DFT results

Calculations on As substituting for Si at the Σ3 (112)[1-10] symmetric tilt grain boundary in diamond-cubic Si (substitution for Si, distance to boundary plane 0.5 Å, q = +1, one solute atom every 1.45 nm²) with r²SCAN (remark: not checked against measurements; no finite-size charge correction) yield a segregation energy relative to a substitutional site in bulk Si (negative = favorable segregation) of -0.09 eV.
Calculations on aqueous [Ru(C6H5O7)(OH)(H2O)2] (octahedral, triplet, ligand bound by 1 alcohol O and 2 carboxyl O, protonated at carboxyl O; ligand, in any protonation state: citrate) with ωB97M-V/SMD//B3LYP-D4 with no outer waters yield a Wiberg bond order from Ru to the ligand's alcohol O of 0.81, a minimum Wiberg bond order between Ru and a carboxyl O of the ligand of 0.42, a highest WBI among the bonds from Ru to the ligand's carboxyl O atoms of 0.53, a Ru-OH bond order (Wiberg) of 0.77, a lowest Ru–H2O bond order (Wiberg) of 0.27 and a maximum Ru–OH₂ Wiberg bond index of 0.30.
Calculations on Si(CH₃)₂(CHCH₂) adsorbed on the Al/Cu-terminated (001) surface of η2-CuAl, indexed with b < c < a with RPBE//rev-vdW-DF2 (remark: the same calculation in rev-vdW-DF2 missed its lab check) yield a formation energy taking CH₄(g), SiH₄(g) and H₂(g) as reference states of 2.71 eV.
With HSE, we obtain for interstitial O in A-lanthanum oxide (total magnetic moment 0 μB for q = 0 and 1 μB for q = -1, metastable configuration at q = 0) (remark: a lower electronic state was found; one charge is never the lowest (negative U); one vibration describes it poorly; such values missed their lab check) a HR factor, q = 0, starting at the q = -1 geometry of 48, an effective mode energy in charge state 0, one-dimensional 0/-1 configuration coordinate of 59 meV and an effective mode energy in charge state -1, one-dimensional 0/-1 configuration coordinate of 17 meV.
With r²SCAN, we obtain for ZrO₂:In (Pca2₁, 6.25% cation-site substitution, 1.56% of O sites vacant for charge balance) (film orientation (001), +2% biaxial strain, Zr₃₀In₂O₆₃ simulation cell, one quasi-random structure) (remark: not checked against measurements) a computed E_gap (counting any defect levels) of 3.9 eV.
Calculations on the first intermediate in the aqueous oxidation of the Ge-Si bond of Ge(OH)3-SiH3 (a cluster model of SiGe) by H2O2 with F⁻ (3 further explicit waters, etchant at 1 mol/L, its parts already together, multistep oxidation; at this point: with the bond whole) with ωB97M-V/SMD//B3LYP-D4 yield a Wiberg index of the scissile Ge–Si bond to the leaving group of 0.84, a partial charge on the central Ge from IAO population analysis of 1.25 e and an IAO charge q(Si) of the leaving atom of 0.58 e.
Calculations on C incorporated on the N sublattice paired with a N-site vacancy in β-silicon nitride [P6₃/m] (N sites with 3 Si ligands, mean bond length 1.73 Å, and 3 Si ligands, mean bond length 1.74 Å, net spin moment 0 μB when the charge is 0 and 1 μB when it is -1) with DD-r²SCAN + one-dimensional multiphonon theory with HSE06 coupling (remark: one vibration describes it poorly; from an extrapolated curve; such values missed their lab check badly, and real capture can be far faster) yield an electron capture cross-section σ_n at 300 K via direct multiphonon emission, defect charge q = 0 before capture of 5.1e-18 cm².
With HSE06-D3(BJ)//r²SCAN+rVV10, we obtain for the reaction O-SiMe(NMe2)2* + H2O → O-SiMe(NMe2)(OH)* + HNMe2 (co-reactant's ligand exchange; following O-H* + SiMe(NMe2)3 → O-SiMe(NMe2)2* + HNMe2; the grafted Si is bonded to one O of the surface) on α-cristobalite SiO₂(101) slab with 4.9 single Si–OH groups per square nanometer of surface (1.63 nm² supercell) a computed thin-slab band gap including surface states before the reaction of 4.97 eV, a vacuum-referenced highest occupied level of the unreacted slab of -5.79 eV, a lowest unoccupied orbital energy of the unreacted slab on the vacuum scale of -0.83 eV, a computed thin-slab band gap including surface states after the reaction and removal of any gaseous product of 5.26 eV, an E_HOMO − E_vac of the slab after the reaction step with any gaseous product removed of -6.28 eV and a post-reaction slab LUMO (vs. vacuum, any volatile product removed) of -1.02 eV.
Calculations on non-centrosymmetric orthorhombic Pca21 Hf₀.₅Zr₀.₅O₂ with Se on 1.56% of the anion positions (zero pressure, one Hf₁₆Zr₁₆O₆₃Se SQS) with r²SCAN (remark: not checked against measurements) yield a mean optical dielectric constant of 5.01.
With r²SCAN, we obtain for P trapped at a vacancy of N in ZrN [Fm-3m] (P next to 6 Zr) a P Bader charge of -1.81 e and a Bader atomic volume of phosphorus of 18.6 Å3.
Calculations on a substrate-free ZrO₂ film 8 cation layers thick, cut parallel to the (210) plane of the antipolar Pbca crystal (Miller indices referred to a 10.1 × 5.3 × 5.1 Å cell, 6 H₂O adsorbed per 74 Å² surface cell on each side) with r²SCAN on r²SCAN+rVV10 geometries (remark: not checked against measurements; sensitive to the arrangement of H) yield a vacuum-level difference ΔE_vac between the two sides (absolute value) of 0.00 eV.
With rev-vdW-DF2, we obtain for the reaction HCOOH* → COOH* + H* on Rh(111) precovered with 1.9 (Cp) per nm² (1.57 nm² cell) (remark: this method missed its lab check on clean surfaces' barriers; any barrier to entering the layer is left out) a transition-state energy relative to the gas-phase reactant of -0.25 eV.
With GGA-PBEsol, we obtain for the band of the Hf-O stretch of OH bonded to Hf (one mode per cell) at the reacting site before the step O-H* + TiCl4 → O-TiCl3* + HCl on hydroxylated monoclinic HfO2(-111), with 2.3 terminal OH and 2.3 bridging OH per nm² (1.3 nm² cell) (remark: such values missed their lab check in r2SCAN+rVV10; less sure, as it couples to atoms that were held) a harmonic frequency ω of 513 cm^-1.
With rev-vdW-DF2, we obtain for NiCp(NO) adsorbed on Ni/Si-terminated NiSi(111) precovered with 7.8 Ni per nm² (surface cell area 1.16 nm²) a net adsorbate charge (Bader partitioning of the electron density) of -0.64 e, a work-function difference between the surface with and without the adsorbate of -0.24 eV and a highest adsorbate normal-mode frequency (harmonic approximation) of 3112 cm^-1.
Calculations on Au incorporated on the Ti sublattice in tetragonal strontium titanate [I4/mcm] (total magnetization (μB): 0 for q = -1, 1 for q = -2) with DD-r²SCAN + one-dimensional multiphonon theory with HSE06 coupling (remark: one charge is never the lowest (negative U); depends on the cell's size; may include a distortion of the host itself; from an extrapolated curve; other routes probably dominate; such values missed their lab check badly, and real capture can be far faster) yield a direct multiphonon hole capture cross-section at 300 K, charge state -2 of 2.9e-19 cm².
Calculations on gas-phase ligand exchange between RuCl₄ and SiH₂I₂ to form RuCl₃I and SiH₂ClI with PBE0-D3(BJ)//ωB97X-D3(BJ) (remark: not checked against measurements; a ground state's spin is unsure) yield an enthalpy of reaction at 298 K of -50.9 kJ/mol.
Calculations on a single Hf adatom on uncoated NiAl(110) with transition-state theory on r²SCAN+rVV10 (remark: this method missed its lab check on barriers) yield a per-path rate constant for hopping in the lowest-barrier direction at 25 °C of 110 s⁻¹, a per-path rate constant for hopping in the lowest-barrier direction at 100 °C of 14000 s⁻¹, a per-path rate constant for hopping in the lowest-barrier direction at 250 °C of 3.8e+06 s⁻¹ and a per-path rate constant for hopping in the lowest-barrier direction at 400 °C of 8.5e+07 s⁻¹.
With HISS, we obtain for substitutional As on the Ga site near the interface of Al₂O₃ on cation-terminated In₀.₅Ga₀.₅As(001) (IF 1, upper cation-terminated (001) In₀.₅Ga₀.₅As face against Al₂O₃, depth 3.1 Å in In₀.₅Ga₀.₅As, NN: 4 As) (remark: one site in one model; shallow levels aren't counted; the defect moves or rebonds away from this site) a stable defect charge at E_F − E_V = 0, with E_V that of In₀.₅Ga₀.₅As of 2 e and a stable charge state for the Fermi level at the In₀.₅Ga₀.₅As conduction band minimum of 0.00 e.
With r²SCAN, we obtain for Sn [I41/amd] (white-tin-type structure, in tension along [100], other stresses relaxed) (remark: past the peak, where the crystal may have given way) a Cauchy stress at 5% tensile strain of 2.21 GPa.
With rev-vdW-DF2, we obtain for the band of the bend of OH bonded to two Zn (mixed with the twist of SiH2 bonded to two O; torsion of OH bonded to Si; the higher in wavenumber of 2 such; one mode per cell) at the reacting site after the step O-SiH2(NEt2)* + H2O → O-SiH2(OH)* + HNEt2 (earlier: SiH2(NEt2)2 binds at O-H and loses NEt2 as HNEt2) on a-InGaZnO₄ (6.9 OH/nm²) (cell area 1.2 nm²) (remark: not checked against measurements; one small patch, and a learned potential made the glass; the product may have lower forms) a surface-normal component of the infrared intensity per cell of 10 km/mol.
With r²SCAN ΔSCF on r²SCAN+rVV10 geometries, we obtain for a Cl atom (bonded to Mo; one of 2 alike) of intact adsorbed MoOCl4 on bare TiO₂ anatase (101) surface (at a coverage of 0.86/nm²) (remark: its lab check passed, but had no case like this; partly dissociated, with a bond stretched by over 18%; at best metastable, as a reacted form is lower; less sure, as electrons probably drifted into a level that the hole pulls down) a binding energy E_b of the chlorine 2p3/2 level with respect to the vacuum level of the surface without adsorbates (calibrated to one measured line) of 203.96 eV.
Calculations on F-43m InAs with [Cl_As] = 1.1×10²¹ cm⁻³ (6.25% of As sites) (periodic array of neutral dopants, at the undoped r2SCAN+rVV10 lattice, site symmetry mm2, no spin-orbit coupling) with LAK on r²SCAN geometries (remark: not checked against measurements; the host is distorted throughout the cell) yield an energy shift upon doping of the lowest component of the split valence band maximum of -0.200 eV, a spectral weight of the lowest VBM-derived level of 51 %, a doping shift ΔE_v of the second-lowest-energy component of the split VB edge of 0.053 eV and a SW of the 2nd-lowest VBM sublevel of 27 %.
Calculations on the reaction Ti(Cp)* → Ti(cyclo[CCHCHCHCH])* + H* on Si/Ti-terminated Ti5Si3(0001) with harmonic transition-state theory on r²SCAN+rVV10//rev-vdW-DF2 (remark: the same calculation in rev-vdW-DF2 missed its lab check on barriers; run without spin, with rev-vdW-DF2's change with spin added; the program warned about an electronic state) yield a log10 of the reverse rate coefficient in s⁻¹ per surface site at 300 °C, for unit coverages of the reacting species of -0.8.
Calculations on octafluorocyclobutane adsorbed on fluorinated bixbyite Y2O3(111), with 3.1 bridging F per nm² (adsorbed as the whole molecule, 0.52 per square nanometre) with HSE06-D3//r²SCAN+rVV10 (remark: not checked against measurements) yield an adsorption energy E_ads (negative = exothermic) of -0.53 eV.
With r²SCAN, we obtain for Ru (ruthenium) [Fm3̄m] (sheared along [112̄] on (111) with all other stress components relaxed to a constant 2 GPa hydrostatic tension, stress and strain in excess of their hydrostatic values) (remark: past the first instability in r2SCAN) a lowest Christoffel eigenvalue ρv² over all propagation directions at 10.5% shear strain of 127.7 GPa, a lowest Christoffel eigenvalue ρv² over all propagation directions at 14% shear strain of 98.5 GPa and a lowest Christoffel eigenvalue ρv² over all propagation directions at 21% shear strain of 6.2 GPa.
Calculations on a Ga atom (bonded to 4 O at 1.82 to 1.95 Å) in indium gallium oxide (amorphous, 1 In per 1 Ga) (quenched, defect-free, sample ID 8) with LAK on r²SCAN geometries (remark: such values missed their lab check; a learned potential made the glass) yield a NQCC C_Q for Ga-71 of 14.5 MHz.
With LAK on r²SCAN geometries, we obtain for an O atom (bonded to 2 In and 1 Ga; 3.68 Å from the defect) at interstitial H (charge -1; as H on metal; nearest metals In at 1.7 Å, In at 2.3 Å, Ga at 3.0 Å, In at 3.1 Å and Ga at 3.1 Å) in indium gallium oxide (amorphous, 1 In per 2 Ga) (remark: such values missed their lab check; a learned potential made the glass; usually not the lowest form at this charge) an electric quadrupole coupling constant C_Q of the O-17 nucleus of 3.64 MHz.
Calculations on ZrO₂:Sr (Pca2₁, 6.25% cation-site substitution, 3.12% of O sites vacant for charge balance) (ε_xx = ε_yy = +2% referred to the polar phase's (111) plane, this phase's own lowest-energy orientation, one SQS realization, Zr₃₀Sr₂O₆₂) with r²SCAN+rVV10 (remark: the best-oriented polar phase is strongly distorted) yield an average QTAIM atomic charge of Sr of 1.60 e, an average QTAIM atomic charge of Zr of 2.68 e and an average QTAIM atomic charge of O of -1.35 e.
With r²SCAN, we obtain for an O atom (bonded to 1 In and 2 Ga; 3.70 Å from the defect) at interstitial H (charge +1; as a hydroxyl; nearest metals Ga at 2.5 Å, Ga at 2.5 Å, Zn at 2.6 Å, In at 2.7 Å and In at 2.7 Å) in amorphous oxide with a metal composition of In:Ga:Zn = 2:1:2 (remark: not checked against measurements; a learned potential made the glass; includes a lasting rearrangement of the glass; without the cell's charged background, about 0.2 eV higher per unit of positive charge; with the core hole its sign may differ) an initial-state ΔBE(O 1s) vs. the O mean in the defect-free film of 0.09 eV and a defect-induced initial-state shift in the O 1s binding energy of the same atom of 0.02 eV.
Calculations on an In atom (bonded to 6 O at 2.11 to 2.49 Å) in indium zinc oxide (amorphous, 5 In per 1 Zn) (quenched, defect-free, sample ID 5) with r²SCAN with semicore states (remark: such values missed their lab check, which had only other elements; a learned potential made the glass) yield a ¹¹⁵In C_Q of 219 MHz.
Calculations on Sb incorporated on the Hf sublattice in ordered Hf₀.₅Zr₀.₅O₂ [Pc] (polar orthorhombic phase, Hf and Zr in alternate (001) planes, charge 0, spin 1/2, about C1 symmetry, nucleus: Zr with 7 O at 2.05 to 2.31 Å, 3.6 Å from the atom with the most spin) with HSE (remark: this charge is never the stable one) yield a ⁹¹Zr nuclear quadrupole coupling constant (NQCC) of -22.0 MHz, an electric field gradient asymmetry parameter of 0.63, an integrated spin magnetization in the atom's Voronoi volume of 0.006 electrons and a d-orbital spin population in the atom's PAW sphere of 0.005 electrons.
With r²SCAN ΔSCF, we obtain for an O atom (bonded to 2 Ti at 1.92 to 1.94 Å and 1 Hf at 2.10 Å; bonded to the added Ti; 2.0 Å into the monoclinic HfO2(010) from the electrode's outer plane) at Ti on Hf's site (2.9 Å into the monoclinic HfO2(010) from the electrode's outer plane) in a stack of TiN(001)/m-HfO₂(010)/TiN(001) stack with 7.5 extra O atoms per nm² (remark: atoms' shifts narrowly missed their lab check; one small model of the interface; the shift's zero is unsure by a few tenths of an eV) a BE(O 1s) − mean BE(O 1s in defect-free monoclinic HfO₂(010), 3–5.5 Å from the metal) of -0.64 eV.